{"formula": "tetragonal ZnHg4SeTe4", "sg": "I-4m2", "case": "+2% biaxial strain parallel to (001)", "xc": "r2SCAN meta-GGA", "energy relative to the unstrained cell [meV/atom]": 3.239, "mean in-plane stress, positive in tension [GPa]": 0.775}
{"formula": "hexagonal Co-Pd compound CoPd5", "sg": "P-6m2", "case": "-0.8% biaxial strain parallel to (0001)", "xc": "SevenNet-0 (machine-learned potential)", "energy relative to the unstrained cell [meV/atom]": 1.839, "mean in-plane stress, positive in tension [GPa]": -2.538}
{"formula": "B2 RuTi", "sg": "Pm-3m", "case": "-1.5% [111] uniaxial strain", "xc": "MACE-MPA-0 (machine-learned potential)", "energy relative to the unstrained cell [meV/atom]": 2.373, "uniaxial stress, positive in tension [GPa]": -3.529}
{"formula": "monoclinic CdSn5Te6 (cadmium tin telluride)", "sg": "C2/m", "case": "+3% biaxial strain parallel to (001)", "xc": "MACE-MPA-0 (machine-learned potential)", "energy relative to the unstrained cell [meV/atom]": 9.253, "mean in-plane stress, positive in tension [GPa]": 1.523}
{"formula": "NiAs-type AlAs", "sg": "P63/mmc", "case": "+2% uniaxial strain along [0001]", "xc": "OFR2", "remark": "doubtful", "energy relative to the unstrained cell [meV/atom]": 1.833}
{"formula": "monoclinic WAlO4 (tungsten aluminum oxide)", "sg": "C2/m", "case": "+2% biaxial strain parallel to (100)", "xc": "r2SCAN meta-GGA", "energy relative to the unstrained cell [meV/atom]": 10.18, "mean in-plane stress, positive in tension [GPa]": 8.388}
{"formula": "monoclinic Ge5C7", "sg": "Cm", "case": "-2.4% biaxial strain parallel to (001)", "xc": "DFT-LDA", "remark": "doubtful", "energy relative to the unstrained cell [meV/atom]": 15.57}
{"formula": "monoclinic C2H2N4O12", "sg": "P21/c", "case": "+1.2% biaxial strain parallel to (010)", "xc": "r2SCAN+D3(BJ)", "energy relative to the unstrained cell [meV/atom]": 0.188, "mean in-plane stress, positive in tension [GPa]": 0.207}
{"formula": "Ta4RhFe3", "sg": "P4/mmm", "case": "+1.5% shear strain between [100] and [001]", "xc": "HSE06 hybrid DFT", "remark": "doubtful", "energy relative to the unstrained cell [meV/atom]": -3.332, "shear stress [GPa]": -0.996}
{"formula": "orthorhombic LaSO", "sg": "Cmce", "case": "-1.2% biaxial strain parallel to (010)", "xc": "r2SCAN meta-GGA", "energy relative to the unstrained cell [meV/atom]": 3.102, "mean in-plane stress, positive in tension [GPa]": -2.089}
{"formula": "paraguanajuatite (bismuth selenide)", "case": "+3% [1-100] uniaxial strain", "xc": "PET-OMat-S+D3(BJ) (machine-learned potential)", "energy relative to the unstrained cell [meV/atom]": 4.285, "uniaxial stress, positive in tension [GPa]": 1.634}
{"formula": "trigonal Ti-Mo-Al compound Ti3MoAl2", "sg": "P-3m1", "case": "[0001] axis strained by +1.5%, remaining dimensions unchanged", "xc": "PET-OMAD-S (machine-learned potential)", "energy relative to the unstrained cell [meV/atom]": 2.527, "uniaxial stress, positive in tension [GPa]": 3.441}